DFT results

crystal & theory & remark & pairing energy (neutral defects, energy cost of separating the pair) [eV] \\
\hline
Se_S/V_S complex (vacancy on the opposite side of the layer) in free-standing monolayer 2H-WS2 & HSE06 & not checked against measurements & -0.06 \\
P on N's site beside a vacancy of N in free-standing monolayer h-BN & rev-vdW-DF2 & depends on the cell's size; not checked against measurements & 1.15 \\